cubic ordered Cs0.25Rb0.75H (Pm-3m) was studied in PBEsol, where its calculated energy gap equals 2.2 eV.
The (100) surface of La2Co2O3Se2 (I4/mmm) (4.0 Å film) was studied in r2SCAN (remark: not the ground state), where its near-Fermi-level density of states (DOS, window half-width ≈ 0.2 eV) equals 0.396 states/eV per atom, its near-E_F spin polarization equals 9.14 % and its largest atomic spin magnetic moment equals 2.175 μB.